surface-fluorinated (-111)-oriented monoclinic HfO2 (fluorine areal density 18.3 nm⁻²), surface Hf atom (bonded to 3 O and 4 F, and to O of the adsorbate; 2.1 Å below the adsorbate-free surface's top heavy atom) beside intact adsorbed EtCOOH, surface coverage 0.76 nm⁻² by r2SCAN ΔSCF on r2SCAN+rVV10 geometries (remark: its lab check passed, but had no case like this; the surface is metastable, as it has a lower form; a bond of the surface opens; less sure for a transition metal in a compound) → core-level Hf 4f7/2 binding-energy shift (relative to the substrate's own line) 1.07 eV, initial-state part of the Hf 4f7/2 shift (relative to the substrate's own line) 0.84 eV, final-state (screening) part of the Hf 4f7/2 shift (relative to the substrate's own line) 0.23 eV